Simulation summary

| Formula | Symmetry | Case | Method | Volume [Å³/atom] |
|---|---|---|---|---|
| BaAl2ZrO6 | P4/mmm | at 2.5 GPa | PBEsol | 10.3 |